Computed values

Crystal; System; Method; Remark; Result
pristine α-Al2O3(0001); "surface Al atom (bonded to 6 O; 0.7 Å below the adsorbate-free surface's top heavy atom) beside reacted HCOOH (split into CHO2 (on Al) and H (on O)), adsorbed at an areal density of 0.73/nm²"; r2SCAN on r2SCAN+rVV10 geometries; other products may be lower; "Bader charge on Al in the ground state 2.48 e; final-state Bader charge of Al, including the core-hole charge 2.92 e"
amorphous InGaZnO4 with 6.9 OH per 100 Å² of surface; "reaction O-[C3H9Si]* + MoO2Cl2 → O-MoO2Cl* + [C3H9Si]Cl at a full inhibitor layer of (dimethylamino)trimethylsilane (bound by SiMe3(NMe2) + H* → SiC3H9* + C2H7N; 3.4 per nm²), in-plane cell area 1.16 nm²"; optB88-vdW//r2SCAN+rVV10; "not checked against measurements; one patch of a glass that a learned potential made; the slab has a lower form"; "ΔE_TS (vs. separated reactants) 1.72 eV; activation energy E_a referenced to the adsorbed state 2.13 eV; reaction energy from the separated reactants to the adsorbed products 1.38 eV; overall reaction energy, separated reactants to separated products -0.44 eV"
dried amorphous SiO2, with strained, exposed Si and 1.4 free OH per nm²; "C atom (in C4H12NSi; bonded to 2 H, N and C; one of 2 alike) of reacted SiH2(NEt2)2 (split into C4H12NSi (on O) and C4H10N (on Si)), coverage 0.69 per nm²"; r2SCAN+rVV10; "one small patch, and a learned potential made the glass; the surface is metastable, as it has a lower form; other products may be lower"; "minimum C–H bond length 1.09 Å; maximum bond distance r_max(C–H) 1.10 Å; C–N bond length 1.47 Å; C–C bond length 1.52 Å; height z (z = 0 at the top heavy atom of the adsorbate-free surface) 1.0 Å"
an isolated pair of neutral Cu and Lu atoms; lowest electronic state found, head-on collision, by centre-of-mass energy; scalar-relativistic LDA; not checked against measurements; "turning-point distance for a collision energy of 1 eV 1.780 Å; turning-point distance for a collision energy of 3 eV 1.690 Å; turning-point distance for a collision energy of 10 eV 1.511 Å; turning-point distance for a collision energy of 30 eV 1.303 Å; turning-point distance for a collision energy of 100 eV 1.063 Å; turning-point distance for a collision energy of 300 eV 0.849 Å"